{"compound": "gallium interstitial close to the amorphous Al2O3/amorphous InGaZn4O7 interface", "system": "a-InGaZn4O7, 1.0 Å from interface 1, bonding 5 O (charge +3) / 3 O + 1 Zn (charge +1)", "method": "HSE06", "remark": "one site in one model; a metastable level; includes a wider rearrangement of the stack; the defect moves or rebonds away from this site; this method missed its lab check", "charge transition level above the a-InGaZn4O7 VBM for +1 → +2, at the fixed geometry of the initial charge state [eV]": 0.79, "reorganisation energy released in charge state +2 after vertical charge transition from +1 [eV]": 1.26, "ΔQ (+2/+1) [amu^½ Å]": 4.2}